crystal  space group  system  theory  remark  result
alpha-alumina  R-3c, #167  substitutional Ag impurity at the Al site, charge +1, spin 1/2, about C1 symmetry, nucleus: O with 3 Al at 1.85 to 1.99 Å and 1 Ag at 2.12 Å, 2.12 Å from the atom with the most spin  DD-PBE0 on HSE06 geometries  the sign means little, as η is near 1  oxygen-17 quadrupole coupling constant (QCC) -3.30 MHz
reaction Ir(CH2CHCHCH2)(Cp)* → Ir(CH2CHCCH2)(Cp)* + H* on Ir(111) precovered with 5.6 NH per nm²  -  1.61 nm² cell  harmonic transition-state theory on r2SCAN+rVV10//rev-vdW-DF2  the same calculation in rev-vdW-DF2 missed its lab check on clean surfaces' barriers; the layer has a lower arrangement that the search missed; counts from the reactant's rearranged layer; the top may be too high, as its layer is in a higher form than the reactant's; the search may have missed a lower arrangement of the layer; any barrier to entering the layer is left out; may be too fast, as any rise to the separated fragments isn't counted  log10 γ (reaction probability per gas-phase collision with the surface, no blocking by the layer, 300 °C) -3.3
amorphous InZnO_x (In/Zn = 2/1)  -  O atom (bonded to 3 In and 1 Zn; 2.72 Å from the defect) at interstitial H (charge -1; as a hydroxyl; nearest metals Zn at 2.2 Å, In at 2.3 Å, In at 2.4 Å, In at 2.6 Å and Zn at 2.7 Å)  LAK on r2SCAN geometries  such values missed their lab check; a learned potential made the glass; it may ionize in a larger cell; metals trap two of the electrons, and in HSE06 such forms are almost never as stable as charge +1; includes a lasting rearrangement of the glass  electric quadrupole coupling constant C_Q of the O-17 nucleus 2.19 MHz
gaseous GeH(NH2)3  -  name: triaminogermane  binary-encounter-Bethe (BEB) theory on G0W0 levels//ωB97X-D3(BJ)  not checked against measurements  energy of the electron-impact ionisation cross-section maximum 73 eV
Na interstitial in a-Ni50Zr50  -  relaxed from the largest voids, mean over sites  DFT-r2SCAN  a learned potential made the glass  electrons lost by Na at its resting site (Bader analysis) 0.70 e; volume of the Bader basin of Na at its resting site 7.7 Å^3; local magnetic moment of Na in the relaxed position 0 Bohr magnetons; d_min(Na–X) at rest, X = any neighbouring atom 2.61 Å
Mo (molybdenum)  Im-3m, #229  ordered alloy formed by replacing 1 out of every 16 Mo atoms with Pt, neutral Mo15Pt cell of symmetry Pm-3m, in tension along [100], other stresses relaxed  DFT-r2SCAN  -  d(Mo–Mo) (most elongated Mo–Mo bond, tensile strain ε = 0%) 3.204 Å; d(Mo–Mo) (most elongated Mo–Mo bond, tensile strain ε = 1%) 3.239 Å; d(Mo–Mo) (most elongated Mo–Mo bond, tensile strain ε = 2.5%) 3.293 Å; d(Mo–Mo) (most elongated Mo–Mo bond, tensile strain ε = 5%) 3.384 Å; d(Mo–Mo) (most elongated Mo–Mo bond, tensile strain ε = 7.5%) 3.479 Å; d(Mo–Mo) (most elongated Mo–Mo bond, tensile strain ε = 10%) 3.575 Å
wurtzite aluminum nitride  P6_3mc, #186  Zr–O defect pair (Zr_{Al}–O_{N}), charge +1, spin 1/2, about Cs symmetry, nucleus: Al with 4 N at 1.87 to 1.90 Å, 3.3 Å from the atom with the most spin  DD-PBE0 on HSE06 geometries  -  ²⁷Al quadrupolar coupling constant -2.16 MHz; atomic spin population (Voronoi partitioning) 0.015 electrons
bare rutile SnO2(110)  -  top Sn atom (originally bonded to 5 O) carrying 1 SCH3 (the surface has 1 H on its O atoms), 1.29 nm² cell  r2SCAN+rVV10  sensitive to the slab's thickness  Bader atomic charge of Sn 2.40 e; net Bader charge of all ligands -0.39 e; Δz of the Sn atom (positive outward) 0.23 Å; smallest bond length linking the tin atom to the surface 2.08 Å; number of remaining Sn–surface bonds 5